* La3PSe2 [Immm], (001) surface, 19.2 Å film: LDA DOS near EF (about ±0.2 eV) 0.481 states/eV per atom
* MgTiIrGa [F-43m]: PBEsol electron effective mass m* 0.89 m0
* Zn3SSe2 [Cm], As incorporated on the Se sublattice (site 1 of 4), 1 of 12 replaced: HSE06 calculated largest energy gap near the Fermi level 2.058 eV, calculated gap between the highest occupied and lowest unoccupied levels 0.000 eV
* Cu2HgGeS2Se2 [Fmm2]: r²SCAN+D3(BJ)-ATM volume per atom 21.2 A^3/atom
* GaAl2P3 [P3m1], neutral P vacancy (next to 4 Al), supercell size: 24 atoms, reference: pure elements: PBEsol E_f 3.89 eV
* Mg2ScSbO6 [R3], neutral O vacancy (site 2 of 2), 40-atom cell, from the pure elements: PBEsol E_f 4.75 eV
* AlN [F-43m], Te substituting for Al, 1 in 27: r²SCAN energy of substitution 9.90 eV
* BaSr3S4 [P4/mmm], (110) surface, 6.1 Å film: r²SCAN+D3(BJ) CBM depth below vacuum 1.49 eV
* Mg3ZnGa2P2N8 [P1]: PET-OMAD-S+D3(BJ) (machine-learned potential) polycrystalline shear modulus in the Voigt-Reuss-Hill approximation 86.38 GPa, isotropic Young's modulus in the Voigt–Reuss–Hill (VRH) scheme 222.3 GPa, maximum zone-centre vibrational frequency of the computational cell 941.1 cm^-1, ΔE_mix vs. Pmn21 Mg2GaPN4 and Pmn21 Zn2GaPN4 -2.395 meV atom⁻¹, Poisson's ratio νH in the Hill approximation 0.287, isotropic aggregate VP 8.122 km s⁻¹
* MgPb3S2Se2 [R3m], (11-20) surface, 10.3-Å-thick slab: HSE06 CBM depth below vacuum 3.67 eV
* Ga6PSb5 [Pm]: r²SCAN a-axis lattice constant 7.376 Å, length of lattice vector b 4.260 Å, lattice parameter c 10.42 Å
* rubidium tetrachlorochromate(II) [I4/mmm], (100) surface, 12.4-Å-thick slab: HSE06 maximum local spin moment 3.646 μ_B
* Nb8Fe [Fmmm], (001) surface, 20.5 Å film: r²SCAN (remark: doubtful: it includes the strain energy of another functional's geometry) E_surf 2.35 J m-2
* AuInSn [F-43m], (110) surface, 7.0-Å-thick slab: HSEsol+SOC calculated Eg 0.00 eV
* Ti2RuCoSi2 [Pmn2_1], (100) surface, 7.6-Å-thick slab: r²SCAN+rVV10 DOS near EF (about ±0.2 eV) 0.766 states/eV per atom
* La5YIn6 [C2/m], neutral In vacancy (next to 6 In, 7 La and 1 Y), 24-atom cell, from the pure elements: PET-MAD-S 1.6 (machine-learned potential) E_f 1.44 eV
* Ti2VSi2Ge [Cmmm]: PBEsol+DMFT maximum dynamically screened moment of a d shell in the paramagnetic state 0.257 μ_B, largest instantaneous d-shell moment m_inst 1.847 μ_B, QP mass enhancement 1.203
* ScTiO [P4/nmm], neutral O vacancy, 24-site supercell: PBEsol DOS near EF (about ±0.4 eV) 0.808 states/eV per atom
* Ti8Ta6Al [R-3]: PBEsol elastic modulus C33 188.9 GPa, elastic modulus C44 33.84 GPa, Poisson's ratio νH in the Hill approximation 0.381, isotropic aggregate VP 4.482 km s⁻¹, polycrystalline shear wave velocity 1.963 km s⁻¹, elastic-constant Debye temperature TD 256.7 K
* Ba2PI [R-3m], (11-20) surface, 11.7-Å-thick slab: r²SCAN E_surf 0.57 J m-2
* Sr2InSn [P2_1/m], (100) surface, 18.7-Å-thick slab: PBEsol E_surf 0.70 J m-2
* LiAgAl2S4 [I-4], neutral Al interstitial, 32-atom cell, from the pure elements: SOGGA (remark: doubtful: it includes the strain energy of another functional's geometry) E_f 3.25 eV
* Y3Sc4InN8 [Cm], neutral antisite Sc on the Y sublattice (site 1 of 3), 32-site supercell: optB86b-vdW calculated largest energy gap near the Fermi level 0.524 eV, calculated gap between the highest occupied and lowest unoccupied levels 0.524 eV
* MgAg2InF7 [Imma], Tl incorporated on the In sublattice, 1 of 4 replaced: HSE06 calculated largest energy gap near the Fermi level 2.917 eV, calculated gap between the highest occupied and lowest unoccupied levels 2.917 eV
* ZrTeSe4 [C2/m], atomically thin sheet, layer count 2: HSE06+D3 calculated Eg 1.30 eV
* BaCaCdAs2 [Cmc2_1], (100) surface, 8.8-Å-thick slab: LDA CBM depth below vacuum 3.38 eV
* wurtzite-stannite copper cadmium germanium sulfide, Bi incorporated on the Cd sublattice, 1 of 4 replaced: r²SCAN cell spin magnetic moment 1 μ_B, maximum local spin moment 0.295 μ_B
* Y5CuGa4 [P4/mmm], (101) surface, 10.2-Å-thick slab: r²SCAN+SOC (remark: doubtful: it includes the strain energy of another functional's geometry) E_surf 1.40 J m-2
* ZrTa5C6 [P2/m]: PBEsol DOS near EF (about ±0.4 eV) 0.301 states/eV per atom
* BiSF [P63mc], (11-20) surface, 4.0 Å film: N12 IP 5.71 eV
* rhombohedral perovskite BiAlO3, Er incorporated on the Bi sublattice, 1 of 8 replaced: r²SCANh (remark: doubtful) calculated largest energy gap near the Fermi level 4.185 eV
* Au6Ag5Sn [C2/m], (010) surface, 4.4-Å-thick slab: PBEsol workfunction 4.66 eV